Simulation summary

At the LDA level, tetragonal MnSr2O2Cl2 [I4/mmm, no. 139] shows an average DOS within approximately ±0.2 eV of the Fermi level of 0.339 states/eV per atom, a spin polarization near the Fermi level of -72.85 % and a maximum spin magnetic moment on a single atom of 3.662 Bohr magnetons.
At the PBEsol level, monoclinic Nb2Au4TlKS8 [Pm, no. 6] shows a formation energy per atom of -0.56 eV atom⁻¹.
According to MACE-MPA-0 (machine-learned potential), CaVSb2 [R3m] (remark: doubtful: it relaxed to a cell whose proportions differ from the given one's by over 8%) has a shear modulus (VRH average) of 16.28 GPa, a Young's modulus (Voigt–Reuss–Hill average) of 43.81 GPa, an elastic stiffness constant C11 of 60.89 GPa, an elastic stiffness constant C12 of 34.59 GPa, an elastic stiffness constant C13 of 42.48 GPa and an elastic stiffness constant C33 of 66.19 GPa.
According to MACE-MPA-0+D3(BJ) (machine-learned potential), cubic BiAlBa2O6 [Fm-3m, no. 225] (remark: without LO-TO splitting) has a highest optical phonon frequency at Γ of 620 1/cm.
According to MS2, tetragonal Ga3InAs4 [P-4m2, no. 115] has a formation energy per atom of -0.30 eV atom⁻¹.
At the PBEsol level, tetragonal Pt2Ti3Si [P4/mmm, no. 123] shows a lowest zone-center optical phonon frequency (negative if imaginary) of 67.89 1/cm.
According to TASK, tetragonal scandium tantalate [I41md, no. 109] has a harmonic average of the effective mass of holes over crystal directions of 2.153 m_e.
At the r²SCAN level, rhombohedral Hg4PbSeTe4 [R3m, no. 160] shows a mass density of 7.319 g/cm3, a nearest-neighbor distance averaged over all atoms of 2.842 angstrom, a unit-cell parameter a of 4.608 angstrom, a cell length c of 59.19 angstrom and a mean distance d_avg of the 4 nearest atoms from the Pb site of 3.094 angstrom.